First-principles data

According to a thermal average over PBEsol's bands (fitted to HSE06's, with spin-orbit coupling), Be2Sn2As3P (C2) has an electrons' conductivity mass on HSE06's bands of 0.343 mₑ and a holes' conductivity mass on HSE06's bands of 0.317 mₑ.

At the r2SCAN+rVV10 level, Al2O7Si2 (No. 15) shows a magnetic moment of 0.00 μB/atom.

At the r2SCAN+rVV10 level, L10 NiPt (No. 123) shows a formation energy of -0.13 eV/atom. Experimentally, Pt0.5Ni0.5 (alloy, Fm-3m) has a formation enthalpy of -9.264 kJ/mol (298 K, solid solution, from solid Pt and Ni).

At the r²SCAN level, GaSiO3 (P-31m) shows a density of 4.24 g/cm³, an energy above competing phases of 59 meV/atom and a cohesive energy of 5.67 eV/atom.

At the r²SCAN level, Zn2GeS4 (I-42m) shows a theoretical least direct gap of 2.92 eV.

At the r²SCAN level, NZr4(01-12) (No. 164) shows a surface energy of 1.68 J/m2.

According to r2SCAN+rVV10, ordered Cs0.5Rb0.5O (No. 189) has a volume of 22.1 Å³/atom.

At the r2SCAN, quasi-harmonic to first order level, BaCuN (C2/c) shows a mean linear thermal expansion at 300 K by r2SCAN of 12.1 10⁻⁶/K, a mean linear thermal expansion from 300 to 1000 K by r2SCAN of 12.87 10⁻⁶/K, a mean Grüneisen parameter at 300 K by r2SCAN of 1.17 and a thermal pressure coefficient at 300 K by r2SCAN of 2.06 MPa/K.